DFT results

According to rev-vdW-DF2, H2 adsorbed on Mo(110) precovered with 1.7 (Cp) per nm² (1.75 nm² cell) has a minimum adsorbate–surface H–Mo distance of 1.87 Å and a H–H bond length in the adsorbate of 0.91 Å.